Computed values

Within r²SCAN+rVV10, wurtzite lithium chloride is found to have a magnetic moment of 0.00 μB/atom.